First-principles data

When the recoil ejection of H from the surface of initially bare W(110), then modified (added H: 21.2 per nm²) (kick along the outward normal to the H atom, which has 2 H-W bonds to the surface and is outermost, 0.85 nm² cell at 0 K, one trajectory after a recoil of 2.985 eV) is calculated with r2SCAN molecular dynamics, the H kinetic energy perpendicular to the surface at 2.34 fs is 2.30 eV, the H kinetic energy perpendicular to the surface at 5.26 fs is 1.18 eV, the H kinetic energy perpendicular to the surface at 9.69 fs is 0.44 eV, the H kinetic energy perpendicular to the surface at 16.59 fs is 0.20 eV and the H kinetic energy perpendicular to the surface at 24.11 fs is 0.14 eV.